Computed values

Formula, Space group, Method, Remark, Result
Cr₂AlSi₃, No. 99, r2SCAN, -, C11 263 GPa; C12 183 GPa; C13 107 GPa; C33 384 GPa; C44 211 GPa; C66 179 GPa
Ba5Cd2Sb4O2, C2/m, r²SCAN+rVV10, -, modulus of rigidity 24.7 GPa; elastic modulus 62.5 GPa; Poisson ratio (ν) 0.27; mass density 6.20 g/cm³; K 43.0 GPa; universal anisotropy 1.1
CsBiCuCl₆, No. 5, r²SCAN+rVV10, -, effective hole mass parallel to b 9.2 mₑ; effective mass of holes at 12° to the bc-plane normal 9.3 mₑ; hole eff. mass (12° from c) 16 mₑ
Sc₂MgHf₂, No. 164, r2SCAN, -, modulus of the Sc atomic spin moment with SO coupling 0.26 Bohr magnetons
NbFe₄B₂, No. 65, r2SCAN, -, volume magnetization μ0M 1.48 T; P(EF) 18 %
NaLaCl₄, No. 15, r²SCAN+rVV10, -, electron density-of-states effective mass 44 mₑ; effective density of states at the conduction band edge at room temperature 7.4e+21 cm^-3; energy distance from the lowest conduction band to the next 0.00 eV; hole effective mass mp* 2.5 mₑ; hole DOS effective mass 3.6 mₑ; effective density of states in the valence band at room temperature 1.7e+20 cm^-3
Tl₂NiHfO₆, No. 146, HSE06, -, largest sphere-integrated Ni moment magnitude 1.73 Bohr magnetons
RhPdPt₂, No. 123, r2SCAN, -, formation energy -0.04 eV per atom
K₂TlPaSe₄, No. 10, HSE06, -, computed minimum vertical gap between the valence and conduction bands 1.91 eV; computed SOC-corrected band gap 1.36 eV; computed minimum direct band gap with spin-orbit coupling 1.66 eV
CsCrCl₃ (cesium chromium trichloride), No. 15, r²SCAN+U+rVV10, -, K/μ 2.07; P-wave velocity VP 3.00 km/s; shear wave velocity 1.63 km/s; mean sound speed 1.82 km/s; Debye temperature TD 179 K; minimum phonon thermal conductivity 0.38 W/m·K
Rb₄CuHg₃F₁₂, No. 139, HSE06, -, computed SOC-corrected band gap 2.75 eV
V₂OF₅, No. 1, r²SCAN+U, -, hole effective mass at 2° from the b axis 5.5 mₑ; effective mass of holes at 5° to the a-axis 23 mₑ
BiMg₂O₂(PO₄), No. 62, r2SCAN, -, effective hole mass parallel to b 1.3 mₑ; hole effective mass along c 3.0 mₑ
C4H8ErNO8, P21, r²SCAN+rVV10 shifted to the HSE06 gap, 4f levels left out, direct-transition absorption onset at α = 1 × 10⁴ cm⁻¹ 6.37 eV; computed absorption onset energy minus bandgap 0.11 eV; direct-transition absorption onset at α = 10 × 10⁴ cm⁻¹ 7.10 eV; direct absorption coefficient at 589 nm 0.00 per μm; limiting efficiency of a 0.5-micrometre-thick solar cell based on the direct absorption spectrum 0.0 %
Rb₂KHfOF₅, No. 107, r2SCAN, -, energy above hull (E_hull) 38 meV atom⁻¹; cohesion energy 4.96 eV per atom; mass density 4.37 g/cm³; spin-orbit-corrected formation energy per atom -3.360 eV per atom
CsScNpSe5, Cmcm, r²SCAN+rVV10, -, Se–Se nearest-neighbor distance 2.36 Å; dNN(Sc–Se) 2.69 Å; dNN(Np–Se) 2.89 Å; dNN(Cs–Se) 3.59 Å
Ca₂OsIO₆, No. 12, r2SCAN, -, energy above hull (E_hull) 36 meV atom⁻¹; cohesion energy 4.94 eV per atom; mass density 5.53 g/cm³; spin-orbit-corrected formation energy per atom -1.884 eV per atom
LaNi3B, Imma, r2SCAN, -, main component Vzz of the EFG tensor at La 4.97 ×10²¹ V/m²; asymmetry parameter of the electric field gradient at La 0.73; abs(CQ) for La 24.8 MHz; max. NQR freq. (La) 5.00 MHz; main component Vzz of the EFG tensor at B -0.66 ×10²¹ V/m²; asymmetry parameter of the electric field gradient at B 0.39
ZrNiCuAl, No. 216, r2SCAN, -, C11 210 GPa; C12 125 GPa; C44 66.8 GPa
Mn₆CoRu₅, No. 71, r2SCAN, -, volume 13.2 Å³ per atom
KCoRhF₆, No. 149, r²SCAN+U, -, dNN(Rh–F) 1.99 Å; dNN(Co–F) 2.05 Å; dNN(K–F) 2.63 Å
Fe₁₃Si₂, No. 2, r2SCAN, -, total magnetic moment per atom 2.17 μ_B/atom
Y₂MgPt₄Al₃, No. 115, r2SCAN, -, C11 156 GPa; C12 119 GPa; C13 114 GPa; C33 171 GPa; C44 48.5 GPa; C66 53.0 GPa
La₅Ni₂Au₅, No. 12, r2SCAN, -, average Bader volume of La 22.6 Å3; average Bader volume of Ni 17.4 Å3; average Bader volume of Au 29.7 Å3